r2SCAN on r2SCAN+rVV10 geometries run on amorphous HfO2, reaction Hf-O + HF → Hf-F + H-O of one molecule with one Hf-O bond, at one 2.08 Å bond picked for a low transition state, with the attacked Hf bonded to 6 O, and the leaving O to 3 Hf at angles of 106° and 147° to the bond (remark: the same calculation in r2SCAN+rVV10 missed its lab check on reaction energies; a learned potential made the glass; other bonds change too; the search is unsure in glasses with a metal; the molecule falls apart with no barrier; the attacked bond doesn't fully break) finished: reaction energy (from the free gas and the empty glass, negative if favourable) = -0.94 eV
transition-state theory on r2SCAN+rVV10 run on bare Mo(110), reaction HfCl4 → HfCl3* + Cl* at a full inhibitor layer of butylphosphonic acid (bound by BuPO3H2 → PC4H10O3* + ½ H2; 5.9 per nm²), 1.54 nm² cell, gas at 10 Pa (remark: not checked against measurements; a higher saddle may lie on the way; an inhibitor lifts off the surface, over an unknown barrier; from a constrained structure, not a true saddle; includes a rearrangement of the surface; the inhibitors move aside, over an unknown barrier; the top may be a constrained point on the way into the layer; with estimated vibrations) finished: Arrhenius activation energy of the reaction from the adsorbed state (250 °C) = 1.45 eV, log10 of the prefactor of the reaction from the adsorbed state in s⁻¹ (250 °C) = 12.5, log10 of the rate constant of the reaction from the adsorbed state in s⁻¹ (250 °C) = -1.5, log10 of the forward rate per site in s⁻¹, ignoring the reverse reaction (250 °C) = -11.4
r2SCAN+rVV10 run on gadolinium-doped HfO2 in the polar Pca2_1 phase, Gd on 6.25% of cation sites with compensating V_O on 1.56% of O sites, (001) layer biaxially strained by 0%, one Hf30Gd2O63 quasirandom cell, no configurational averaging finished: volume per cation site = 33.56 Å³, mean polar displacement of the anions from their fluorite sites = 0.274 Å, mean in-plane stress (positive if tensile) = 0.0 GPa
DFT-HSE06 run on molybdenum interstitial embedded in the layer of an unsupported 2H-MoS2 monolayer (remark: the same atoms are lower as another defect; such values missed their lab check) finished: transition level above valence band (+1/0) = 0.42 eV, transition level below conduction band (+1/0) = 1.80 eV, transition level relative to the vacuum level (+1/0) = -5.95 eV, transition level above valence band (0/-1) = 2.24 eV, transition level below conduction band (0/-1) = -0.02 eV, transition level relative to the vacuum level (0/-1) = -4.14 eV
r2SCAN + T-matrix and Boltzmann transport run on carbon (C) (space group Fd-3m), boron interstitial, 1 × 10²⁰ cm⁻³ neutral defects, each with 1 unpaired spin (remark: this method missed its lab check; leaves out scattering by the defect's spin or reorientation) finished: mean phonon-defect scattering rate (4 THz) = 0.64 ns⁻¹, mean phonon-defect scattering rate (6 THz) = 4.3 ns⁻¹, mean phonon-defect scattering rate (8 THz) = 25 ns⁻¹, mean phonon-defect scattering rate (12 THz) = 170 ns⁻¹, mean phonon-defect scattering rate (16 THz) = 170 ns⁻¹, mean phonon-defect scattering rate (24 THz) = 120 ns⁻¹
transition-state theory on r2SCAN+rVV10 run on Si2N2O with an amorphous structure, one H2O molecule, one amorphous cell, at its Si6N3O3 ring bottleneck, nearest atom 1.4 Å from the center in the gas-free matrix, minimum penetrant–matrix distance H–O 1.47 Å (remark: not checked against measurements; a learned potential made the glass; for the intact gas, which may also react with the glass; uncertain by an order of magnitude or more; a real film may be far more permeable) finished: log10 of the permeability in mol/(m s Pa) (that cell's, dilute gas, 200 °C) = -64.5, log10 of the permeability in mol/(m s Pa) (that cell's, dilute gas, 400 °C) = -50.2, log10 of the permeability in mol/(m s Pa) (that cell's, dilute gas, 900 °C) = -35.8
LAK on r2SCAN geometries run on amorphous InGaZnO4 quenched at 270 K/ps, In atom (neighbours O at 2.02, 2.03, 2.15, 2.32 and 2.42 Å; nearest metal In at 3.12 Å; 2.77 Å from the defect) at an O vacancy (charge +1; the missing O was bonded to 3 In and 1 Ga; nearest metals In at 2.1 Å, In at 2.3 Å, Ga at 2.7 Å, In at 2.8 Å and In at 3.6 Å) (remark: not checked against measurements; a learned potential made the glass; it may ionize in a larger cell; the isotropic part lacks core polarization; this form is never the stable one in HSE06) finished: isotropic ¹¹⁵In hyperfine coupling = 182 MHz, principal ¹¹⁵In hyperfine value (smallest in size) = 180 MHz, principal ¹¹⁵In hyperfine value (middle in size) = 183 MHz, principal ¹¹⁵In hyperfine value (largest in size) = 184 MHz
RPBE//r2SCAN+rVV10 run on HF-adsorbed MgO(100) (surface density 2.8 HF nm⁻², no preadsorbed species), 1.41 nm² slab cell (remark: a rebuilt layer, which a real surface needn't reach) finished: shift of the vacuum level from the unmodified surface (against the potential deep in the slab) = 0.64 eV
ωB97M-V/SMD//B3LYP-D4 run on bond-cleaving attack of F⁻ in water on the Sn–N bond of Sn(OH)3-NHSn(OH)3 (a model cluster for an oxidized Sn nitride surface), explicit solvation by 3 further H2O, 1 mol dm⁻³ etchant, mechanism in which the metal first coordinates the new ligand (remark: this method missed its lab check; includes the metal's uptake of water; the metal may hold too few waters; forms with a further bridge, which can be much lower, were left out) finished: electronic energy of the reactant complex relative to the separated reactants = -183.9 kJ/mol, electronic energy of the first transition state relative to the separated reactants (Sn-F forms) = -173.2 kJ/mol, electronic energy of the intermediate relative to the separated reactants (with the bond whole and a new group other than water on the metal) = -222.5 kJ/mol, electronic energy of the second transition state relative to the separated reactants (Sn-N breaks) = -151.7 kJ/mol, electronic energy of the product complex relative to the separated reactants = -214.3 kJ/mol
LAK + Boltzmann transport with a constant relaxation time run on SrCu2Ga (space group R-3m), r2SCAN structure (remark: the same calculation in r2SCAN missed its lab check on Hall coefficients for a constant mean free path; the mean Hall coefficient's sign depends on the scattering that is assumed; so anisotropic that a polycrystal's value can lie far from the mean) finished: ordinary weak-field Hall coefficient at 295 K (negative if electron-like) (field along a) = -0.009 ×10⁻¹⁰ m³/C, ordinary weak-field Hall coefficient at 295 K (negative if electron-like) (field along c) = 1.54 ×10⁻¹⁰ m³/C, ordinary weak-field Hall coefficient at 295 K (negative if electron-like) (averaged over directions) = 0.508 ×10⁻¹⁰ m³/C
LAK on r2SCAN geometries run on amorphous Ga-Zn oxide (Ga:Zn = 1:1), O atom (bonded to 2 Ga and 1 Zn; 2.73 Å from the defect) at interstitial H (charge -1; as H on metal; nearest metals Zn at 1.7 Å, Zn at 1.8 Å, Ga at 2.5 Å, Zn at 3.1 Å and Ga at 3.3 Å) (remark: such values missed their lab check; a learned potential made the glass; usually not the lowest form at this charge) finished: quadrupole coupling C_Q of ¹⁷O = 5.63 MHz
transition-state theory on optB88-vdW//r2SCAN+rVV10 run on bare (0001) face of ruthenium, tetrakis(dimethylamido)hafnium adsorbed on a full inhibitor layer of CF3COOH (bound by CF3COOH → C2O2F3* + ½ H2; 6.3 per nm²), cell footprint 1.57 nm², gas pressure set to 10 Pa (remark: not checked against measurements; the adsorbed precursor is ionized, so this holds only at about one per cell; with estimated vibrations) finished: log10 of the equilibrium fractional coverage by the intact molecule, ignoring reactions (250 °C) = -4.7
transition-state theory on HSE06-D3(BJ)//r2SCAN+rVV10 run on dried amorphous SiO2, with strained, exposed Si and 1.4 free OH per nm², SiH4 adsorbed, 1.45 nm² cell (remark: not checked against measurements; one patch of a glass that a learned potential made; the slab has a lower form) finished: Arrhenius activation energy of molecular desorption (250 °C) = 0.29 eV, log10 of the rate constant of molecular desorption in s⁻¹ (150 °C) = 10.4, log10 of the rate constant of molecular desorption in s⁻¹ (250 °C) = 11.1, log10 of the rate constant of molecular desorption in s⁻¹ (350 °C) = 11.6, log10 of the rate constant of molecular desorption in s⁻¹ (450 °C) = 11.9
r2SCAN-D4//PBE0-D3(BJ) run on gas-phase reaction VHCl3 → VCl3 + H (remark: not checked against measurements) finished: bond dissociation enthalpy at 298 K = 194.5 kJ/mol
DFT-HSE06 run on SiO2 on biaxially strained Si0.75Ge0.25(110) (in-plane lattice constant of Si), Si dangling bond (backed by three Si, a centre of the Pb family) with N in place of the Si near the interface, 0.8 Å from interface 2 on the Si0.75Ge0.25 side (remark: one site in one model; not checked against measurements) finished: passivation reaction energy (negative if exothermic) exchanging atoms with N2 molecules and Si (Fermi level at mid-gap of Si0.75Ge0.25) = -1.50 eV
r2SCAN-D4//ωB97X-D3(BJ) run on the gas-phase dissociative ionization e⁻ + PbI3 → PbI2 + I⁺ + 2 e⁻ (remark: not checked against measurements) finished: thermochemical threshold energy at 0 K = 11.15 eV
DFT-HSE06 run on H_O in a-InZnO (In:Zn = 1:3), Fermi level at E_c, μ referenced to ½E[O2] and ½E[H2] (remark: a learned potential made the glass; not checked against measurements) finished: standard deviation over sites of the formation energy (charge +1) = 0.35 eV
r2SCAN-D4//ωB97X-D3(BJ) run on the gas-phase dissociation AlH2(NEtMe2) → AlH(NEtMe2) + H (remark: not checked against measurements) finished: bond dissociation energy at 0 K = 2.73 eV
harmonic transition-state theory on r2SCAN+rVV10//rev-vdW-DF2 run on the reaction CH3N(CH3)CH2C(CH3)(O)O* → CH3N(CH2)CH2C(CH3)(O)O* + H* on Cu(111) (remark: the same calculation in rev-vdW-DF2 missed its lab check on barriers) finished: log10 of the forward rate constant in s⁻¹ (200 °C) = 5.2, log10 of the forward rate constant in s⁻¹ (300 °C) = 6.7, log10 of the forward rate constant in s⁻¹ (400 °C) = 7.8, log10 of the backward rate constant in s⁻¹ (300 °C, per site at unit coverages) = 10.2
ωB97M-V/SMD//B3LYP-D4 run on aqueous cleavage of the Si-O bond of Si(C2H5)(OH)2-OSiH3 (a cluster model of a low-k film or a silane's monolayer) by HF with H3O⁺, 3 additional explicit water molecules, 1 M preassociated etchant, associative pathway (remark: this method missed its lab check) finished: Gibbs energy of the product complex relative to the separated reactants (25 °C) = 13.0 kJ/mol
detailed balance with unit sticking on rev-vdW-DF2 run on Ti(CH3CH(CH3)O)4 adsorbed on N/Ti-terminated TiN(100) (remark: this method missed its lab check on binding energies) finished: log10 of the desorption rate constant in s⁻¹ (200 °C) = -18.0, log10 of the desorption rate constant in s⁻¹ (300 °C) = -10.8, log10 of the desorption rate constant in s⁻¹ (400 °C) = -5.8
PBE0-D3(BJ) run on gas-phase reaction InMe2(NMe2) → InHMe2 + MeN=CH2 (remark: not checked against measurements) finished: reaction enthalpy at 298 K = 120.6 kJ/mol, reaction entropy at 298 K and 1 bar = 170 J/(mol K)
r2SCAN ΔSCF run on monoclinic HfO2(001) between Ti3AlC(001) electrodes, Ti atom (bonded to 2 C at 2.09 to 2.10 Å and 4 Al at 2.78 to 2.99 Å; 4.1 Å into the electrode from the electrode's outer plane) in a stack (remark: atoms' shifts narrowly missed their lab check; one small model of the interface; the stack's own moments are left out) finished: core-level Ti 2p3/2 binding energy (from the Fermi level, calibrated to one measured line) = 454.22 eV, core-level Ti 2p binding-energy shift (relative to the mean line inside the electrode) = 0.05 eV
HISS run on diamond cubic Si (space group Fd-3m), interstitial Mg, net spin 0 μB at charge +2 and 1 μB at charge +1 (remark: depends on the cell's size; such values missed their lab check) finished: emission width at 0 K (electron capture at charge +2) = 0.03 eV, emission width at 0 K (hole capture at charge +1) = 0.03 eV